DFT results

Task: estimate the DFT (r2SCAN) result for In2GaTe2Se (Immm, #71) (+1.5% axial strain in the [010] direction).
Answer: density of states N(E) averaged over approximately E_F ± 0.2 eV 0.338 states/eV per atom, elastic strain energy 1.122 meV per atom and axial stress under uniaxial loading (tensile positive) 0.885 GPa

Task: estimate the optB88-vdW result for SrMgVO4 (I4mm) (at 5 GPa).
Answer: density of states N(E) averaged over approximately E_F ± 0.2 eV 0.314 states/eV per atom, spin polarisation in the vicinity of the Fermi level 83.45 % and maximum local spin moment 0.755 Bohr magnetons